First-principles data

1. polar orthorhombic (Pca21) Hf0.5Zr0.5O2 with Gd on 6.25% of the cation sites and Ta on 6.25% of the cation sites, at zero stress, single quasirandom Hf14Zr14Gd2Ta2O64 supercell without domain walls, tensor axes: 1 long axis, 3 along P (P = 0 in fluorite): r2SCAN+rVV10 (remark: not checked against measurements) 33 component of the piezoelectric stress tensor e -1.60 C m⁻², 31 component of the piezoelectric stress tensor e -1.73 C m⁻², 32 component of the piezoelectric stress tensor e -1.67 C m⁻², 15 component of the piezoelectric stress tensor e -0.24 C m⁻², 24 component of the piezoelectric stress tensor e 0.72 C m⁻²
2. In-doped wurtzite Al0.83Sc0.17N with In on 2.08% of cation sites, cell and ions relaxed to zero stress, one Al39Sc8InN48 SQS cell, single ferroelectric domain: HSE06 (remark: not checked against measurements) 33 component of the piezoelectric stress tensor e 1.91 C m⁻², 31 component of the piezoelectric stress tensor e -0.67 C m⁻², 15 component of the piezoelectric stress tensor e -0.30 C m⁻², e31,f -1.50 C m⁻²
3. ZrO2 in the polar orthorhombic Pca2_1 structure with Gd replacing 6.25% and Ce replacing 3.12% of the cations, charge-balanced by vacancies on 1.56% of the O sites, at zero stress, single quasirandom Zr29Gd2CeO63 supercell without domain walls, tensor axes: 1 long axis, 3 along P (P = 0 in fluorite): HSE06 (remark: not checked against measurements) 33 component of the piezoelectric stress tensor e -1.21 C m⁻², 31 component of the piezoelectric stress tensor e -1.53 C m⁻², 32 component of the piezoelectric stress tensor e -1.63 C m⁻², 15 component of the piezoelectric stress tensor e -0.20 C m⁻², 24 component of the piezoelectric stress tensor e 0.66 C m⁻²
4. wurtzite AlN with La on 33.3% of the cation sites, (0001) film at -1% biaxial strain, one quasi-random Al32La16N48 cell, single domain: r2SCAN+rVV10 (remark: not checked against measurements) 33 component of the piezoelectric stress tensor e 0.99 C m⁻², 31 component of the piezoelectric stress tensor e -0.83 C m⁻², 15 component of the piezoelectric stress tensor e -0.86 C m⁻², e31,f -1.25 C m⁻²
5. polar o-phase of HfO2 (Pca2₁), single-domain (101) epitaxial film at -1% in-plane biaxial strain, 1 ∥ long axis, 3 ∥ polarization defined relative to the fluorite phase: r2SCAN+rVV10 (remark: not checked against measurements) 33 component of the piezoelectric stress tensor e -1.50 C m⁻², 31 component of the piezoelectric stress tensor e -1.45 C m⁻², 32 component of the piezoelectric stress tensor e -1.57 C m⁻², 15 component of the piezoelectric stress tensor e -0.22 C m⁻², 24 component of the piezoelectric stress tensor e 0.63 C m⁻²
6. La-doped wurtzite GaN with La on 8.33% of cation sites, (0001) film, biaxial strain ε = +1%, one Ga44La4N48 quasirandom cell, no domain walls: LDA (remark: not checked against measurements) 33 component of the piezoelectric stress tensor e 1.11 C m⁻², 31 component of the piezoelectric stress tensor e -0.43 C m⁻², 15 component of the piezoelectric stress tensor e -0.33 C m⁻², e31,f -0.78 C m⁻²
7. cation-deficient wurtzite AlN with 2.08% of cation sites vacant to compensate Zr on 6.25% of cation sites, cell and ions relaxed to zero stress, one Al44Zr3N48 SQS cell, single ferroelectric domain: r2SCAN (remark: not checked against measurements) 33 component of the piezoelectric stress tensor e 2.06 C m⁻², 31 component of the piezoelectric stress tensor e -0.60 C m⁻², 15 component of the piezoelectric stress tensor e -0.27 C m⁻², e31,f -1.30 C m⁻²
8. Be/Si co-substituted wurtzite AlN with cation-site fractions of 8.33% Be and 8.33% Si, cell and ions relaxed to zero stress, one Al40Be4Si4N48 SQS cell, single ferroelectric domain: LDA (remark: not checked against measurements) 33 component of the piezoelectric stress tensor e 1.60 C m⁻², 31 component of the piezoelectric stress tensor e -0.63 C m⁻², 15 component of the piezoelectric stress tensor e -0.32 C m⁻², e31,f -1.13 C m⁻²
9. HfO2 (polar orthorhombic, No. 29) doped with Al on 3.12% of cation sites and F on 1.56% of anion sites, at zero stress, single quasirandom Hf31AlO63F supercell without domain walls, tensor axes: 1 long axis, 3 along P (P = 0 in fluorite): LDA (remark: not checked against measurements) 33 component of the piezoelectric stress tensor e -1.48 C m⁻², 31 component of the piezoelectric stress tensor e -1.50 C m⁻², 32 component of the piezoelectric stress tensor e -1.45 C m⁻², 15 component of the piezoelectric stress tensor e -0.24 C m⁻², 24 component of the piezoelectric stress tensor e 0.67 C m⁻²
10. polar orthorhombic (Pca21) HfO2 with Be on 3.12% of the cation sites and compensating vacancies on 1.56% of the O sites, (001) film at 0% biaxial strain, one quasi-random Hf31BeO63 cell, single domain, axis 1 the long one and 3 along the polarization as counted from fluorite: r2SCAN (remark: not checked against measurements) 33 component of the piezoelectric stress tensor e -1.57 C m⁻², 31 component of the piezoelectric stress tensor e -1.80 C m⁻², 32 component of the piezoelectric stress tensor e -1.52 C m⁻², 15 component of the piezoelectric stress tensor e -0.22 C m⁻², 24 component of the piezoelectric stress tensor e 0.55 C m⁻²
11. tellurium-doped HfO2 in the polar Pca2_1 phase, Te on 3.12% of cation sites, at zero stress, single quasirandom Hf31TeO64 supercell without domain walls, tensor axes: 1 long axis, 3 along P (P = 0 in fluorite): r2SCAN (remark: not checked against measurements) 33 component of the piezoelectric stress tensor e -1.12 C m⁻², 31 component of the piezoelectric stress tensor e -1.82 C m⁻², 32 component of the piezoelectric stress tensor e -1.35 C m⁻², 15 component of the piezoelectric stress tensor e -0.30 C m⁻², 24 component of the piezoelectric stress tensor e 0.62 C m⁻²
12. wurtzite AlN with Y on 33.3% of the cation sites, (0001) film at -3% biaxial strain, one quasi-random Al32Y16N48 cell, single domain: r2SCAN+rVV10 (remark: not checked against measurements) 33 component of the piezoelectric stress tensor e 1.34 C m⁻², 31 component of the piezoelectric stress tensor e -0.96 C m⁻², 15 component of the piezoelectric stress tensor e -0.79 C m⁻², e31,f -1.60 C m⁻²
13. Mg/Hf co-substituted wurtzite GaN with cation-site fractions of 25% Mg and 25% Hf, cell and ions relaxed to zero stress, one Ga24Mg12Hf12N48 SQS cell, single ferroelectric domain: r2SCAN+rVV10 (remark: not checked against measurements) 33 component of the piezoelectric stress tensor e 2.53 C m⁻², 31 component of the piezoelectric stress tensor e -0.51 C m⁻², 15 component of the piezoelectric stress tensor e -0.26 C m⁻², e31,f -2.18 C m⁻²
14. Lu-doped wurtzite GaN with Lu on 25% of cation sites, cell and ions relaxed to zero stress, one Ga36Lu12N48 SQS cell, single ferroelectric domain: HSE06 (remark: not checked against measurements) 33 component of the piezoelectric stress tensor e 1.50 C m⁻², 31 component of the piezoelectric stress tensor e -0.54 C m⁻², 15 component of the piezoelectric stress tensor e -0.28 C m⁻², e31,f -1.21 C m⁻²
15. wurtzite ZnO with Be on 25% of the cation sites, (0001) film at -2% biaxial strain, one quasi-random Zn36Be12O48 cell, single domain: PBEsol (remark: not checked against measurements; linear only in small strains) 33 component of the piezoelectric stress tensor e 0.66 C m⁻², 31 component of the piezoelectric stress tensor e -0.78 C m⁻², 15 component of the piezoelectric stress tensor e -0.53 C m⁻², e31,f -1.06 C m⁻²
16. cation-substituted wurtzite AlN with 12.5 Mg and 12.5 Hf atoms per 100 cation sites and the dopants filling whole columns normal to the basal plane, no applied stress or strain, Al36Mg6Hf6N48 cell, mono-domain: LDA (remark: not checked against measurements) 33 component of the piezoelectric stress tensor e 2.22 C m⁻², 31 component of the piezoelectric stress tensor e -0.78 C m⁻², 15 component of the piezoelectric stress tensor e -0.31 C m⁻², e31,f -1.76 C m⁻²